DFT results

According to r²SCAN on HSE06 geometries, a vacancy of Al in θ-Al2O3 [C2/m] (charge -1, spin 1, on the Al site with 4 O at a mean 1.77 Å, about C2h symmetry, nucleus: O with 2 Al at 1.89 Å, with the most spin, mean of 2 alike) (remark: in a test radical the isotropic part was over 25% off the all-electron value) has a ¹⁷O A_iso of -51.2 MHz and a uniaxial hyperfine constant b of the oxygen-17 nucleus (A∥ = a + 2b) of -63.8 MHz.